Calculated properties

Formula & System & Theory & Remark & E$_{segr}$ vs interstitial solute in bulk TiSi$_{2}$ (<0 = bound) [eV] \\
\hline
interstitial O at the coincidence interface of C54 TiSi2(001) with N-terminated wurtzite AlN(000-1) & most stable interstitial site, one solute atom per 0.79 nm², matched at 4:9 surface cells, rotated by 0.1°, AlN strained by 2.5% and 1.9%, with a the shortest axis and c the longest & r2SCAN & not checked against measurements; an idealized interface, with no sites tried inside the AlN & -2.87 \\